1. cubic SrTiO<sub>3</sub>, interstitial Cr atom: r2SCAN with HSE06 band edges (remark: a lower state may be missing; a charge may not be stable; such peaks were too low in GaN) emission peak if radiative (hole capture at charge +3) 1.11 eV
2. rhombohedral AlF<sub>3</sub>, Al-site Y: r2SCAN with HSE06 band edges + a polaron self-interaction correction (remark: such peaks were too low in GaN) emission peak if radiative (electron capture at charge +1) 6.12 eV
3. wurtzite BeO, Be-site Hf: r2SCAN with HSE06 band edges (remark: an unsure finite-size correction; such peaks were too low in GaN) emission peak if radiative (hole capture at charge +1) 4.72 eV
4. sinoite (Si<sub>2</sub>ON<sub>2</sub>), N-site H: r2SCAN with HSE06 band edges (remark: such peaks were too low in GaN) emission peak if radiative (electron capture at charge +2) 2.60 eV
5. 4H-SiC, C-site Nb, at the 2a Wyckoff position with 4 Si nearest neighbours, average distance 1.89 Å: r2SCAN with HSE06 band edges (remark: such peaks were too low in GaN) emission peak if radiative (electron capture at charge +2) 1.45 eV
6. rutile MgF<sub>2</sub> [P4<sub>2</sub>/mnm, #136], Mg-site B: r2SCAN with HSE06 band edges (remark: such peaks were too low in GaN; this method missed its lab check on levels) emission peak if radiative (hole capture at charge 0) 3.92 eV
7. MgO [Fm-3m], interstitial Co: r2SCAN with HSE06 band edges (remark: a lower state may be missing; such peaks were too low in GaN) emission peak if radiative (electron capture at charge +2) 2.31 eV
8. ordered Hf<sub>0.5</sub>Zr<sub>0.5</sub>O<sub>2</sub> [P2<sub>1</sub>, #4], Zr-site Ce, alloy with an ordered atomic arrangement: r2SCAN with HSE06 band edges (remark: such peaks were too low in GaN; not checked against measurements) emission peak if radiative (hole capture at charge -1) 2.84 eV
9. HfO2 [Pca21], Ba on Hf's site: r2SCAN with HSE06 band edges + a polaron self-interaction correction (remark: a charge may not be stable; such peaks were too low in GaN) emission peak if radiative (electron capture at charge -1) 3.16 eV
10. tetragonal BaTiO<sub>3</sub>, interstitial Ni atom: r2SCAN with HSE06 band edges (remark: the perfect host is probably unstable at 0 K; a lower state may be missing; such peaks were too low in GaN) emission peak if radiative (electron capture at charge +3) 1.63 eV
11. InP, In-site Pd: r2SCAN+rVV10 with HSE06 band edges (remark: such peaks were too low in GaN) emission peak if radiative (hole capture at charge -1) 0.64 eV
12. 2H-WS2 [P63/mmc], Sr on W's site: r2SCAN+rVV10 with HSE06 band edges (remark: not converged with the cell's size; a lower state may be missing; such peaks were too low in GaN) emission peak if radiative (hole capture at charge -2) 0.79 eV
13. C [Fd-3m], interstitial F: r2SCAN with HSE06 band edges (remark: a lower state may be missing; not converged with the cell's size; such peaks were too low in GaN) emission peak if radiative (hole capture at charge -1) 4.83 eV
14. α-As<sub>2</sub>Se<sub>3</sub>, interstitial C atom: r2SCAN+rVV10 with HSE06 band edges (remark: a lower state may be missing; such peaks were too low in GaN) emission peak if radiative (hole capture at charge -1) 0.80 eV
15. ordered In<sub>0.125</sub>Al<sub>0.875</sub>N [Cm, #8], interstitial Ni atom, alloy with an ordered atomic arrangement: r2SCAN with HSE06 band edges (remark: a lower state may be missing; such peaks were too low in GaN) emission peak if radiative (electron capture at charge +2) 1.51 eV
16. B<sub>4</sub>C [Cm, #8], interstitial Ti atom: r2SCAN with HSE06 band edges (remark: a lower state may be missing; such peaks were too low in GaN) emission peak if radiative (hole capture at charge 0) 1.34 eV
17. 3R-MoS<sub>2</sub>, interstitial Al atom: r2SCAN+rVV10 with HSE06 band edges (remark: a lower state may be missing; such peaks were too low in GaN) emission peak if radiative (electron capture at charge +2) 0.88 eV
18. monoclinic Ga<sub>2</sub>O<sub>3</sub>, interstitial W atom: r2SCAN with HSE06 band edges (remark: a lower state may be missing; an unsure finite-size correction; such peaks were too low in GaN) emission peak if radiative (hole capture at charge +4) 1.24 eV
19. 2H-MoSe<sub>2</sub> [P6<sub>3</sub>/mmc, #194], Se-site H: r2SCAN+rVV10 with HSE06 band edges (remark: such peaks were too low in GaN; this method missed its lab check on levels) emission peak if radiative (hole capture at charge -1) 0.79 eV
20. zircon-type HfSiO<sub>4</sub>, Si-site Y: r2SCAN with HSE06 band edges + a polaron self-interaction correction (remark: such peaks were too low in GaN; this method missed its lab check on levels) emission peak if radiative (electron capture at charge 0) 3.59 eV
21. fluorite CaF<sub>2</sub>, Ca-site W: r2SCAN with HSE06 band edges (remark: such peaks were too low in GaN) emission peak if radiative (hole capture at charge +1) 2.90 eV
22. ordered In<sub>0.75</sub>Al<sub>0.25</sub>As [P-43m, #215], In-site Sb, alloy with an ordered atomic arrangement: r2SCAN+rVV10 with HSE06 band edges (remark: such peaks were too low in GaN) emission peak if radiative (hole capture at charge +1) 0.45 eV
23. α-quartz GeO2 [P3121], interstitial Al: r2SCAN with HSE06 band edges (remark: a lower state may be missing; such peaks were too low in GaN) emission peak if radiative (electron capture at charge +2) 1.73 eV
24. h-BN [P63/mmc], Ca on B's site: r2SCAN+rVV10 with HSE06 band edges (remark: such peaks were too low in GaN; this method missed its lab check on levels) emission peak if radiative (electron capture at charge 0) 2.44 eV